Computed values

amorphous HfO2 with 6.7 OH per nm², tetrakis(dimethylamido)hafnium adsorbed on a full inhibitor layer of phenylphosphonic acid (bound by PhPO3H2 + OH* → PC6H5O3* + H* + H2O; 3.3 per nm²), less one molecule per cell,, 1.19 nm² cell | transition-state theory on ωB97M-V//r²SCAN+rVV10 (remark: not checked against measurements; one patch of a glass that a learned potential made; with estimated vibrations) | Arrhenius activation energy of molecular desorption at 250 °C 0.95 eV | log10 of the rate constant for non-dissociative desorption in s⁻¹ at 150 °C 7.8 | log10 of the rate constant for non-dissociative desorption in s⁻¹ at 250 °C 10.0 | log10 of the rate constant for non-dissociative desorption in s⁻¹ at 350 °C 11.4
amorphous SiO2 surface with an OH density of 4.1 nm⁻², HfCl4 adsorbed on a full inhibitor layer of phenol (bound by phenol + OH* → C6H5O* + H2O; 4.1 per nm²), 1.45 nm² cell | HSE06-D3(BJ)//r²SCAN+rVV10 (remark: not checked against measurements; one patch of a glass that a learned potential made; the slab has a lower form) | molecular E_ads, negative for exothermic adsorption -0.68 eV
pristine W(110), reaction Si2Cl6 → Si2Cl5* + Cl* at a full inhibitor layer of butanethiol (bound by BuSH → C4H9S* + ½ H2; 6.1 per nm²), less one molecule per cell,, 1.48 nm² cell | rev-vdW-DF2//r²SCAN+rVV10 (remark: not checked against measurements; from a constrained structure, not a true saddle; the inhibitors move aside, over an unknown barrier; the reference layer relaxed to a lower form) | ETS − E(separated reactants) 1.80 eV | ΔE‡ (from the adsorbed state) 2.26 eV | ΔE‡ shift of the TS level by the inhibitor (inhibited − uninhibited, best site on each) 2.33 eV
pristine Mo(110), Mo(CO)6 adsorbed on a full inhibitor layer of iodoethane (bound by EtI → C2H5* + I*; 2.6 per nm²), 1.54 nm² cell | optB88-vdW//r²SCAN+rVV10 (remark: not checked against measurements; it binds more strongly between the inhibitors; the inhibitors move aside, over an unknown barrier) | molecular E_ads, negative for exothermic adsorption -0.64 eV
clean (100) surface of TiN, reaction CCTBA → Co2(CO)6* + C6H10* (CCTBA = dicobalt hexacarbonyl tert-butylacetylene) at a full inhibitor layer of butanethiol (bound by BuSH → C4H9S* + ½ H2; 5.6 per nm²), less one molecule per cell,, 1.78 nm² cell, gas at 10 Pa | transition-state theory on rev-vdW-DF2//r²SCAN+rVV10 (remark: not checked against measurements; a surface atom is drawn up, over an unknown barrier; from a constrained structure, not a true saddle; its electronic state is in doubt; the inhibitors move aside, over an unknown barrier; the reference layer relaxed to a lower form; with estimated vibrations) | log10(k/s⁻¹) from the adsorbed state at 250 °C -54.1
pristine Ru(0001), dicarbonyl(cyclopentadienyl)cobalt adsorbed on a full inhibitor layer of acetic acid (bound by AcOH → C2H3O2* + ½ H2; 7.6 per nm²), less one molecule per cell,, 1.57 nm² cell | rev-vdW-DF2//r²SCAN+rVV10 (remark: not checked against measurements) | molecular E_ads, negative for exothermic adsorption -0.42 eV
pristine Cu(111), reaction [C4H9S]* + Ru(chd)(CO)3 → [C4H9S]Ru(chd)(CO)2* + CO (Ru(chd)(CO)3 = tricarbonyl(1,3-cyclohexadiene)ruthenium) at a full inhibitor layer of butanethiol (bound by BuSH → C4H9S* + ½ H2; 6.1 per nm²), less one molecule per cell,, 1.48 nm² cell | optB88-vdW//r²SCAN+rVV10 (remark: not checked against measurements; from a constrained structure, not a true saddle) | ETS − E(separated reactants) 2.42 eV | ΔE‡ (from the adsorbed state) 3.22 eV
clean (110) surface of NiAl, reaction BuSH → SBu* + H* (by S-H scission; BuSH = butanethiol), 0.92 nm² cell, gas at 10 Pa | transition-state theory on r²SCAN+rVV10 (remark: this method missed its lab check on sticking probabilities; an unconfirmed saddle; with estimated vibrations) | Arrhenius activation energy of the reaction from the adsorbed state at 250 °C 0.23 eV | log10 of the first-order pre-exponential factor for reaction of the adsorbed species in s⁻¹ at 250 °C 12.9 | log10(k/s⁻¹) from the adsorbed state at 250 °C 10.7 | log kb (base 10, backward reaction, s⁻¹) at 250 °C 0.3 | log10 of the reaction probability at 250 °C 0.0